With r2SCAN+U, we obtain for tetragonal Mg₁₂La₂O₁₅ (space group #115) a theoretical density of 4.16 g/cc. With r²SCAN, we obtain for the 1T-zirconium disulphide(0001) surface an E_surf of 0.0 J m-2. Calculations on monoclinic DyNdCs₂Se₂S₂ (space group #6) with HSE (remark: 4f levels left out) yield a calculated E_g of 2.7 eV. Calculations on the orthorhombic Zn₂CdO₃(010) surface (space group #36) with r²SCAN yield an E_surf of 1.0 J m-2. Calculations on the tetragonal Rh₂Os₃NiTa₂(111) surface (space group #115) (no spin) with r²SCAN yield an electron work function of 4.6 eV. With r²SCAN, we obtain for Ir31Cu (space group Pm-3m) (no spin) a formation energy per atom of 0.0 eV atom⁻¹. Calculations on HfHg (space group P-3m1) with r²SCAN yield a calculated E_g of 0.0 eV. With r²SCAN, we obtain for the L12 Au₃Pt(111) surface (space group #221) (remark: on (111), nearest to Pt) an energy barrier for H₂S dissociation from the molecularly adsorbed state (r²SCAN) of 0.45 eV, a TS energy for H₂S bond scission calculated with the r2SCAN meta-GGA of -0.47 eV and a r2SCAN dissociative adsorption energy of H₂S (adjacent fragments) of -0.84 eV. In the lab, BaO2 (I4/mmm) shows a density of 5.43 g/cm³ (tetragonal). Calculations on tetragonal barium dioxide with r2SCAN+rVV10 yield a theoretical density of 5.74 g/cc, an energy above the convex hull of competing phases of -218 meV/atom and an E_coh of 4.81 eV atom⁻¹. Calculations on triclinic Ta₄Ti₄Sc₁₇C₂₁ (space group #2) with r²SCAN (remark: the magnetic order is undecided) yield a largest local moment of 0.05 μ_B, a μ_0M_s of 0.06 T and a modulus of the electron spin polarization P(E_F) of 82 %. With r²SCAN, we obtain for orthorhombic Th₃As (space group #57) (no spin) a formation energy per atom of -0.7 eV atom⁻¹. Calculations on tetragonal BiCa₂Br (space group #141) with r²SCAN yield a total magnetic moment per atom of 0.0 μB/atom. Calculations on Cd2Hf5N4 (space group P63/mmc) with r²SCAN yield a formation energy per atom of -1.4 eV atom⁻¹. With HSE, we obtain for triclinic IrAl₁₆Ga₈In₇O₄₈ (space group #1) a cell volume per atom of 12 Å^3/atom. Calculations on BaMgTe2 (space group R-3m) with r2SCAN+rVV10 yield a formation energy per atom of -1.5 eV atom⁻¹. With r2SCAN+rVV10, we obtain for Sr2Sc2O5 (space group R-3m) a theoretical density of 4.75 g/cc and an E_coh of 6.30 eV atom⁻¹.